Crystal  Theory  Remark  Result
AlN (11-20) on Ca$_{3}$BN$_{3}$ (110)  r2SCAN+rVV10  -  work of separation 1.84 J/m²; shortest distance across 1.99 Å; interface dipole 2.72 eV
NiSi$_{3}$P$_{4}$ (102) on BeSe (110)  r2SCAN+rVV10  -  work of separation 1.31 J/m²; shortest distance across 2.13 Å; interface dipole 0.845 eV
TiN (100) on BeO (10-10)  r2SCAN+rVV10  this method failed a lab check: work of separation  work of separation 0.839 J/m²
Fe (111) on Cs$_{2}$TeCl$_{6}$ (111)  r2SCAN+rVV10  this method failed a lab check: work of separation  work of separation 1.30 J/m²